crystal  theory  hole effective mass (harmonic mean over directions) [mₑ]
chalcopyrite CuAlTe2  DFT-PBEsol  0.227